When a neutral vacant Se site (VSe) (site 5 of 5) in TaSn4Se10 (P-3m1) (relative to the pure elements, supercell of 45 atoms) is calculated with rVV10 (remark: doubtful: the cells may differ in a second way, such as a distortion that only some of them made, so their differences needn't come from the stated change), the formation energy is 0.9 eV.